Relaxed structures from a DFT study of the reaction Ti(CH3)Cl3* → Ti(CH2)Cl3* + H* on Al-terminated Al3Ti(110) precovered with 17.1 H per nm²

They can include metastable forms and reference structures, such as a clean host or a free molecule. Learned potentials proposed many of the starting structures, and made any amorphous part.

A slab (Al66H24Ti18), relaxed in rev-vdW-DF2 with the first 48 atoms held:
108
Lattice="10.842 0 0 -2.7105 12.9145 0 0 0 27.5" pbc="T T F"
Al 1.355 2.152 6
Al 4.066 2.152 6
Al 6.776 2.152 6
Al 9.487 2.152 6
Al -1.355 6.457 6
Al 1.355 6.457 6
Al 4.066 6.457 6
Al 6.776 6.457 6
Al -1.355 10.762 6
Al 1.355 10.762 6
Al 4.066 10.762 6
Al 6.776 10.762 6
Al 0 0 7.355
Ti 2.711 0 7.355
Al 5.421 0 7.355
Ti 8.132 0 7.355
Ti 0 4.305 7.355
Al 2.71 4.305 7.355
Ti 5.421 4.305 7.355
Al 8.132 4.305 7.355
Al 0 8.61 7.355
Ti 2.711 8.61 7.355
Al 5.421 8.61 7.355
Ti 8.131 8.61 7.355
Al 1.355 2.152 8.71
Al 4.066 2.152 8.71
Al 6.776 2.152 8.71
Al 9.487 2.152 8.71
Al -1.355 6.457 8.71
Al 1.355 6.457 8.71
Al 4.066 6.457 8.71
Al 6.776 6.457 8.71
Al -1.355 10.762 8.71
Al 1.355 10.762 8.71
Al 4.066 10.762 8.71
Al 6.776 10.762 8.71
Ti 0 0 10.066
Al 2.711 0 10.066
Ti 5.421 0 10.066
Al 8.132 0 10.066
Al 0 4.305 10.066
Ti 2.71 4.305 10.066
Al 5.421 4.305 10.066
Ti 8.132 4.305 10.066
Ti 0 8.61 10.066
Al 2.711 8.61 10.066
Ti 5.421 8.61 10.066
Al 8.131 8.61 10.066
Al 4.034 2.151 11.422
Al 9.455 2.151 11.423
Al 1.304 6.489 11.42
Al 4.024 6.455 11.417
Al 6.724 6.489 11.419
Al 9.445 6.455 11.417
Al 1.347 10.771 11.407
Al 6.768 10.771 11.407
Al 1.333 2.165 11.464
Al 6.753 2.165 11.463
Al -1.359 10.727 11.451
Al 4.063 10.727 11.45
Al 5.319 0.055 12.639
Al 10.74 0.055 12.64
Al -0.014 8.489 12.681
Al 5.407 8.489 12.681
Al 2.637 4.452 12.763
Al 8.058 4.451 12.761
Ti -0.093 12.892 12.826
Ti 5.327 12.892 12.826
Ti -0.06 4.302 12.898
Ti 5.362 4.302 12.898
Ti 2.706 8.643 12.854
Ti 8.127 8.642 12.856
H 3.902 3.56 13.828
H 9.322 3.558 13.823
H 1.232 9.153 13.928
H 6.653 9.154 13.928
H -1.526 12.467 13.96
H 3.893 12.467 13.959
Al 1.378 6.475 14.149
Al 6.797 6.474 14.148
Al 1.181 2.13 14.173
Al 6.603 2.127 14.174
Al -1.347 6.624 14.163
Al 4.073 6.624 14.163
Al -1.518 10.63 14.216
Al 3.902 10.629 14.214
Al 1.164 10.995 14.192
Al 6.583 10.996 14.193
Al 3.818 1.771 14.284
Al 9.239 1.769 14.287
H -0.349 5.161 14.444
H 5.082 5.165 14.443
H 0.54 3.69 14.503
H 5.967 3.689 14.503
H 3.341 8.978 14.545
H 8.76 8.982 14.547
H 3.12 0.045 14.591
H 8.54 0.043 14.592
H 0.107 7.093 15.226
H 5.527 7.096 15.224
H -0.175 1.585 15.288
H 5.246 1.584 15.287
H 2.542 2.458 15.332
H 7.966 2.459 15.333
H -0.158 10.418 15.318
H 5.263 10.416 15.317
H 2.51 11.212 15.28
H 7.931 11.213 15.28
